DFT results

- CaMg$_{14}$Y in P4/mmm, No. 123: r2SCAN reflectivity at 450 nm 77 %, reflectivity at 550 nm 79 %, reflectivity at 633 nm 80 %, reflectivity at 650 nm 81 %